{"compound": "Cs2PbO3", "space_group": "Cmc21", "system": "at 1 GPa", "method": "PBEsol", "CBM effective mass [m0]": 0.45}
{"compound": "TaBiSn2O6", "space_group": "#225", "method": "MACE-MPA-0 (machine-learned potential)", "remark": "without LO-TO splitting", "maximum zone-center phonon frequency (no LO-TO splitting) [1/cm]": 798}
{"compound": "ordered InP0.25As0.75", "space_group": "#25", "method": "PBEsol", "calculated density [g cm⁻³]": 5.391, "mean nearest-neighbour distance [Å]": 2.595, "lattice parameter along the a axis [Å]": 4.271, "cell parameter along the b axis [Å]": 8.554, "cell parameter along the c axis [Å]": 6.028, "average nearest-neighbor distance at the 4-coordinate In site [Å]": 2.615}
{"compound": "CoCdO2", "space_group": "#115", "system": "+1% strain along the [110] axis, no transverse cell relaxation", "method": "PBE", "total magnetic moment per atom [μB per atom]": 0.0}